Calculations on CoNi (Pm-3m) with RPA@PBEsol (remark: doubtful: it includes the strain energy of another functional's geometry) yield an enthalpy of formation of 0.12 eV per atom.
With PET-OMat-S (machine-learned potential), we obtain for TaMoSi2C4 (P3m1) an enthalpy of formation of 0.10 eV per atom.
With MACE-MPA-0 (machine-learned potential), we obtain for SrPtGa6 (P4/mmm) an enthalpy of formation of -0.51 eV per atom.
Calculations on Bi2SbTe4 (Imma) with DFT-LDA yield an enthalpy of formation of -0.10 eV per atom.
Calculations on Zr2NbSe3Te3 (P3m1) with r2SCAN+rVV10 yield an enthalpy of formation of -1.09 eV per atom.
With SevenNet-l3i5 (machine-learned potential), we obtain for Au2AgSn6 (C2/m) an enthalpy of formation of -0.05 eV per atom.
Calculations on LaPt2SbAs (P4/nmm) with HSE06 hybrid DFT yield an enthalpy of formation of -1.14 eV per atom.
Calculations on Hg4SSe2Te (P4mm) with r2SCAN meta-GGA yield an enthalpy of formation of -0.11 eV per atom.
With DFT (PBEsol), we obtain for K6Na6BiP3 (Cm) an enthalpy of formation of -0.30 eV per atom.
Calculations on IrPt4Ag3 (P3m1) with r2SCAN meta-GGA (remark: doubtful: it includes the strain energy of another functional's geometry) yield an enthalpy of formation of 0.11 eV per atom.
With r2SCAN meta-GGA, we obtain for Mg4Pd3Cu (Cmcm) an enthalpy of formation of -0.55 eV per atom.
With HSE06 hybrid DFT, we obtain for BaSrCu2Se2F2 (P4mm) (remark: doubtful: it includes the strain energy of another functional's geometry) an enthalpy of formation of -2.22 eV per atom.
With optPBE-vdW, we obtain for Fe2Ni9As (P4/mmm) an enthalpy of formation of -0.09 eV per atom.
With r2SCAN meta-GGA, we obtain for BaPdAs (P-6m2) an enthalpy of formation of -1.08 eV per atom.
Calculations on V7Pt (I4/mmm) with DFT (PBEsol) yield an enthalpy of formation of -0.25 eV per atom.
With HSE06 hybrid DFT, we obtain for V6WFe (Amm2) (remark: doubtful: it includes the strain energy of another functional's geometry) an enthalpy of formation of 0.07 eV per atom.
With PET-OMat-S (machine-learned potential), we obtain for MgLaNi2Sb2 (P-3m1) an enthalpy of formation of -0.63 eV per atom.
Calculations on VMnNi2 (I4/mmm) with OFR2 (remark: doubtful: it includes the strain energy of another functional's geometry) yield an enthalpy of formation of -0.20 eV per atom.
With HSE06 hybrid DFT, we obtain for CdGaBiSe (R3m) (remark: doubtful: it includes the strain energy of another functional's geometry) an enthalpy of formation of -0.38 eV per atom.
Calculations on K4ThS4 (C2/m) with HSE06 hybrid DFT yield an enthalpy of formation of -1.59 eV per atom.
Calculations on Co2Ag3Ni3 (Amm2) with r2SCAN meta-GGA (remark: doubtful: it includes the strain energy of another functional's geometry) yield an enthalpy of formation of 0.24 eV per atom.
With BEEF-vdW, we obtain for Mg2NiS4 (Imma) an enthalpy of formation of -0.79 eV per atom.
With WC, we obtain for Cu2AlGaSSe3 (P1) (remark: doubtful: it includes the strain energy of another functional's geometry) an enthalpy of formation of -0.57 eV per atom.
With r2SCAN meta-GGA, we obtain for NdRu2AsP (I4mm) an enthalpy of formation of -0.99 eV per atom.
Calculations on SrHOBr (C2/m) with DFT (PBEsol) yield an enthalpy of formation of -2.11 eV per atom.
With MACE-MPA-0 (machine-learned potential), we obtain for SnHg3Se4 (I-42m) an enthalpy of formation of -0.20 eV per atom.
With DFT (PBEsol), we obtain for Lu2CrAlO6 (P4/mmm) (remark: not the ground state) an enthalpy of formation of -2.81 eV per atom.
Calculations on BiTaO4 (P2/c) with DFT-LDA (remark: doubtful: it includes the strain energy of another functional's geometry) yield an enthalpy of formation of -2.54 eV per atom.
With DFT (PBEsol), we obtain for Na3Cu3Sb2Se2S6 (P1) an enthalpy of formation of -0.46 eV per atom.
Calculations on BaIn4O7 (Pmmn) with DFT (PBEsol) yield an enthalpy of formation of -1.78 eV per atom.
With HSE06 hybrid DFT, we obtain for NbRu2Zn (Fm-3m) (remark: doubtful: it includes the strain energy of another functional's geometry) an enthalpy of formation of -0.43 eV per atom.
With MACE-MPA-0 (machine-learned potential), we obtain for YLuZr6Cu4 (I4mm) an enthalpy of formation of -0.12 eV per atom.